First-principles data

We ran r2SCAN on H at an interstitial site in amorphous In-Si oxide (In:Si = 5:1 at. ratio) (EF at CBM, ½H2 as reference state, 155-atom structure no. 4) (remark: a learned potential made the glass; the activation energy is too high, to judge by measurements on In-Ga-Zn oxides) and found that its lowest formation energy plus long-range migration barrier (charge +1) is -0.04 eV.
When H at an interstitial site in amorphous In-Sn oxide (In:Sn = 5:1 at. ratio) (sample-averaged, Fermi level at the conduction band minimum (n-type limit), ½H2 reference) is calculated with HSE06 (remark: a learned potential made the glass; the activation energy is too high, to judge by measurements on In-Ga-Zn oxides), the lowest formation energy plus long-range migration barrier (charge +1) is -0.38 eV.
When interstitial hydrogen in amorphous indium tin zinc oxide (In:Sn:Zn = 4:1:1) (EF at CBM, ½H2 as reference state, 150-atom structure no. 1) is calculated with HISS (remark: a learned potential made the glass; the activation energy is too high, to judge by measurements on In-Ga-Zn oxides), the lowest formation energy plus long-range migration barrier (charge +1) is 0.31 eV.
When interstitial hydrogen in amorphous indium hafnium zinc oxide (In:Hf:Zn = 3:1:2) (EF at CBM, ½H2 as reference state, 145-atom structure no. 5) is calculated with DD-PBE0 (remark: a learned potential made the glass; the activation energy is too high, to judge by measurements on In-Ga-Zn oxides), the lowest formation energy plus long-range migration barrier (charge +1) is 0.87 eV.